First-principles data

Crystal & Symmetry & Case & Theory & Remark & Result & experiment \\
\hline
trichromium dicarbide & Cmcm, orthorhombic & ε$_{biax}$ = +1% in the (001) plane & r²SCAN & - & cell length a 2.840 angstrom; cell parameter along the b axis 9.263 angstrom; c 6.785 angstrom; ρ 6.699 g/cm³; ⟨d$_{NN}$⟩ 1.960 angstrom; shortest Cr–neighbor distance in the first coordination shell 1.936 angstrom & unstrained Cr3C2 (Pnma): density = 6.68 g/cm³ (288 to 298 K) \\
intermetallic Rh$_{4}$AgCu & Amm2, orthorhombic & - & r²SCAN & - & volume 14.0 Å³ per atom & - \\
ZrSiTe & - & sheet & r²SCAN & without LO-TO splitting & highest Γ-point phonon frequency 340 cm-1 & - \\
Ba2HFBr2 & P-4m2, #115 & - & PBEsol & - & K$_{0}$ 39 GPa & - \\
MgSiB4 & Immm & - & RPA@r2SCAN & - & total energy with respect to the P6/mmm-ordered phase -27.71 meV per atom & - \\
Na2HgSnCl6 & R3 & - & PET-OMat-S (machine-learned potential) & - & minimum optical phonon frequency ω$_{min}$ at the Γ point (imaginary modes negative) 46.49 cm-1 & - \\
Sc$_{2}$Bi$_{2}$TeSe & P4mm, tetragonal & ε$_{biax}$ = +2% in the (100) plane & LDA & - & N(E) within ~0.2 eV of E$_{F}$ 0.159 states/eV per atom & - \\
intermetallic TaNb$_{5}$Ir$_{2}$ & P$\bar{4}$m2, tetragonal & - & HSE06 & - & N(E) within ~0.2 eV of E$_{F}$ 0.266 states/eV per atom & - \\
Rb2MgPo2 & Ibam & - & HSE06 & - & calculated band gap 2.15 eV & - \\
intermetallic AuPbBi & F$\bar{4}$3m, cubic & - & r²SCAN & - & formation enthalpy -0.05 eV atom⁻¹ & - \\
Ni5Si & Cmmm & spins ferromagnetic & PBEsol+SOC & - & N(E) within ~0.4 eV of E$_{F}$ 1.183 states/eV per atom; largest local spin magnetic moment μ$_{spin}$ 0.114 Bohr magnetons; maximum absolute m$_{orb}$ over all atomic sites 0.009 Bohr magnetons & - \\
intermetallic HfNi$_{2}$Ru$_{4}$Zn & Amm2, orthorhombic & ε$_{biax}$ = -0.75% in the (001) plane & PET-OMAD-S (machine-learned potential) & - & energy difference ΔE with respect to the unstrained lattice 1.693 meV per atom; mean in-plane stress (negative in compression) -2.750 GPa & - \\
InGa6As3Sb4 & R3m & - & r²SCAN & - & ρ 5.448 g/cm³; ⟨d$_{NN}$⟩ 2.564 angstrom; cell length a 4.245 angstrom; c 72.97 angstrom; mean bond length between the As site and its 4 nearest neighbours 2.545 angstrom & - \\
intermetallic Fe$_{2}$Co$_{5}$Zn & I4/mmm, tetragonal & - & PBEsol & - & calculated band gap 0.00 eV & - \\
CrMoP2 & P-6m2 & P-6m2 order with 19% unlike pairs & PBEsol & - & N(E) within ~0.4 eV of E$_{F}$ 0.534 states/eV per atom; energy difference ΔE with respect to the P$\bar{6}$m2 arrangement having 12% dissimilar-atom pairs -0.759 meV per atom & - \\
Hg$_{3}$S$_{2}$Se & P$\bar{4}$m2, tetragonal & - & MACE-MPA-0 (machine-learned potential) & without LO-TO splitting & highest Γ-point phonon frequency 239 cm-1 & - \\
molybdenum platinum silicide MoPt$_{3}$Si$_{5}$ & P3m1, trigonal & - & RPA@r2SCAN & - & formation enthalpy -0.25 eV atom⁻¹ & - \\
scandium molybdenum nitride Sc$_{3}$MoN$_{4}$ & P2/c, monoclinic & - & r²SCAN & - & calculated band gap 0.00 eV & - \\
K$_{2}$LiAg$_{3}$V$_{2}$O$_{8}$ & P$\bar{4}$, tetragonal & ε$_{biax}$ = +2% in the (001) plane & r²SCAN & - & m$_{e}$* 1.02 m₀ & - \\
C$_{6}$H$_{14}$F$_{2}$N$_{2}$O$_{10}$Sn$_{2}$ & P$\bar{1}$, triclinic & external pressure of 1 GPa & GLLB-SC & - & m$_{e}$* 3.79 m₀ & - \\
cadmium bismuth sulfide CdBi$_{2}$S$_{4}$ & R$\bar{3}$m, rhombohedral & - & HSE06+D3 & - & volume 24.5 Å³ per atom & - \\
YMn2B2 (yttrium manganese boride) & I4/mmm, #139 & - & MACE-MPA-0 (machine-learned potential) & - & formation enthalpy -0.41 eV atom⁻¹ & - \\
intermetallic Ta$_{2}$Ru$_{4}$CoNi & P4/mmm, tetragonal & -1% axial strain in the [001] direction & HSE06 & - & N(E) within ~0.2 eV of E$_{F}$ 0.604 states/eV per atom & - \\
CaAgSb & Pnma & +1% biaxial strain in the (001) plane & PET-OMAD-S (machine-learned potential) & - & energy difference ΔE with respect to the unstrained lattice 1.171 meV per atom; mean in-plane stress (negative in compression) 0.757 GPa & - \\